* L12 TaRh3, -2.4% [001] uniaxial strain: DFT-r2SCAN theoretical density 14.22 g/cm^3, average nearest-neighbor distance ⟨dNN⟩ 2.710 Å, smallest first-neighbour distance of rhodium 2.710 Å, maximum distance from Rh to its first-shell neighbors 2.754 Å, strain averaged over the two transverse directions 0.784 %